Computed values

TaCoSi (tantalum cobalt silicide) [Pnma], neutral cobalt-on-tantalum antisite (Co_Ta), 24-atom simulation cell, with respect to the elemental phases by AM05 (remark: doubtful: it includes the strain energy of another functional's geometry) -> energy of formation 2.19 eV
Sc6NiZn5 [Cmmm] by PET-OMat-S (machine-learned potential) -> ΔEf -0.40 eV per atom
Ag3ZnAl6 [P-3m1] by HSE06 (remark: doubtful: it includes the strain energy of another functional's geometry) -> ΔEf -0.01 eV per atom
VTeSe4 [P-1] by rVV10 -> N(E) within ~0.4 eV of EF 0.440 states/eV per atom, Voigt–Reuss–Hill shear modulus 11.76 GPa, VRH Young's modulus 30.55 GPa, Poisson's ratio (Voigt–Reuss–Hill average) 0.298
HfSnS4 (hafnium tin sulfide) [Pmc21], two-dimensional (2D) nanosheet, layer count 1 by HSE06+D3 -> calculated direct band gap 1.982 eV
SrLaPt2P2 [P63/mmc], neutral Pt interstitial, 48-atom cell, from the pure elements by PET-OMat-S (machine-learned potential) -> energy of formation 0.87 eV
Ba4LaO5 (barium lanthanum oxide) [I4] by HSE06 -> N(E) within ~0.2 eV of EF 0.187 states/eV per atom
Hf3TiV2Ta4C10 [Pm] by HSE06 -> mean atomic volume 10.9 Å³ per atom
Pb2Sn4S3Se3 [P2/m], (1 1 0) face, film thickness 10.8 Å by LDA (remark: doubtful: it includes the strain energy of another functional's geometry) -> surface energy per unit area 0.48 J/m^2
BaCoSi [P4/nmm], (100) surface, 9.7 Å film by r²SCAN+rVV10 (remark: doubtful: it includes the strain energy of another functional's geometry) -> surface energy per unit area 1.08 J/m^2
ThOHCl [R-3m], two-dimensional (2D) nanosheet, layer count 1 by TM -> calculated direct band gap 4.129 eV
Cd5Zn3Se8 [P3m1], neutral Cd-on-Zn antisite (site 3 of 3), 48-atom cell, from the pure elements by vdW-DF2 (remark: doubtful: it includes the strain energy of another functional's geometry) -> energy of formation 0.50 eV